## BaAu2BiSb in P4/nmm
r²SCAN+rVV10 results
average Bader volume of Ba: 27.5 Å3
average Bader volume of Au: 26.9 Å3
average Bader volume of Bi: 29.7 Å3
average Bader volume of Sb: 25.9 Å3